Simulation summary

## a free-standing (100) film of 3 cation layers cut from tetragonal (P42/nmc) ZrO2, indexed on a 3.6 × 3.6 × 5.2 Å cell, bare
one-shot HSE06 on r2SCAN+rVV10 orbitals and geometries results
remark: not checked against measurements; the film left that phase as it relaxed, and what it became depends on the search
slab energy in excess of the bulk crystal divided by the total area of both surfaces: 1.225 J m⁻²
total energy relative to the bulk m-phase (P21/c): 1050.1 meV per cation

## polar o-phase (Pca21) HfO₂ (011) film with 8 layers of metal ions and vacuum on both sides, polar axis ∥ c, 1×2 cell (74 Å²), F⁻ added on the (+) face and O→F substitution on the (−) face, 3 each per cell
one-shot HSE06 on r2SCAN+rVV10 orbitals and geometries results
remark: not checked against measurements; includes the effect of the field from its faces' net charge; it may have no barrier to the lower form; only metastable
slab excess energy over the bulk crystal and isolated HF and H₂O at 0 K, divided by the combined area of both faces: 0.716 J m⁻²
energy above the monoclinic bulk (space group P21/c), with HF and H₂O referenced to the free molecules at 0 K: 279.3 meV per cation